Q: What does DFT-PBE give for an ultrathin sheet of PbO?
A: The ionization potential is 4.7 eV.